Computed values

SrAlH5 (Pbcm, #57), holes by HSE06 + SOC => Seebeck coefficient α for a doping density of 1e+18/cm³ at 300 K 435 μV K⁻¹, Seebeck coefficient α for a doping density of 1e+19/cm³ at 300 K 243 μV K⁻¹, Seebeck coefficient α for a doping density of 1e+20/cm³ at 300 K 96 μV K⁻¹, Seebeck coefficient α for a doping density of 1e+21/cm³ at 300 K 98 μV K⁻¹
Ba2SrS3 (Immm), electrons by r2SCAN + SOC => Seebeck coefficient α for a doping density of 1e+18/cm³ at 300 K -500 μV K⁻¹, Seebeck coefficient α for a doping density of 1e+19/cm³ at 300 K -305 μV K⁻¹, Seebeck coefficient α for a doping density of 1e+20/cm³ at 300 K -130 μV K⁻¹, Seebeck coefficient α for a doping density of 1e+21/cm³ at 300 K -31 μV K⁻¹
hexagonal zirconium monoxide, negative charge carriers (e⁻) by HSE06 + SOC => Seebeck coefficient α for a doping density of 1e+18/cm³ at 300 K -12 μV K⁻¹, Seebeck coefficient α for a doping density of 1e+19/cm³ at 300 K -25 μV K⁻¹, Seebeck coefficient α for a doping density of 1e+20/cm³ at 300 K -25 μV K⁻¹
Cd2P3Cl (C2/c, #15), negative charge carriers (e⁻) by HSE06 + SOC => Seebeck coefficient α for a doping density of 1e+18/cm³ at 300 K -424 μV K⁻¹, Seebeck coefficient α for a doping density of 1e+19/cm³ at 300 K -232 μV K⁻¹, Seebeck coefficient α for a doping density of 1e+20/cm³ at 300 K -82 μV K⁻¹, Seebeck coefficient α for a doping density of 1e+21/cm³ at 300 K -16 μV K⁻¹
lithium oxalate (Li2C2O4) (P2_1/c, #14), holes by r2SCAN + SOC => Seebeck coefficient α for a doping density of 1e+18/cm³ at 300 K 808 μV K⁻¹, Seebeck coefficient α for a doping density of 1e+19/cm³ at 300 K 610 μV K⁻¹, Seebeck coefficient α for a doping density of 1e+20/cm³ at 300 K 411 μV K⁻¹, Seebeck coefficient α for a doping density of 1e+21/cm³ at 300 K 212 μV K⁻¹
Mg2InSbO6 (R3, #146), negative charge carriers (e⁻) by r2SCAN + SOC => Seebeck coefficient α for a doping density of 1e+18/cm³ at 300 K -352 μV K⁻¹, Seebeck coefficient α for a doping density of 1e+19/cm³ at 300 K -167 μV K⁻¹, Seebeck coefficient α for a doping density of 1e+20/cm³ at 300 K -48 μV K⁻¹
NaAu(IO3)4 (P1, #1), negative charge carriers (e⁻) by HSE06 + SOC => Seebeck coefficient α for a doping density of 1e+18/cm³ at 300 K -712 μV K⁻¹, Seebeck coefficient α for a doping density of 1e+19/cm³ at 300 K -514 μV K⁻¹, Seebeck coefficient α for a doping density of 1e+20/cm³ at 300 K -316 μV K⁻¹, Seebeck coefficient α for a doping density of 1e+21/cm³ at 300 K -124 μV K⁻¹
X2-Lu2SiO5 (C2/c), holes by r2SCAN + SOC => Seebeck coefficient α for a doping density of 1e+18/cm³ at 300 K 741 μV K⁻¹, Seebeck coefficient α for a doping density of 1e+19/cm³ at 300 K 542 μV K⁻¹, Seebeck coefficient α for a doping density of 1e+20/cm³ at 300 K 343 μV K⁻¹, Seebeck coefficient α for a doping density of 1e+21/cm³ at 300 K 134 μV K⁻¹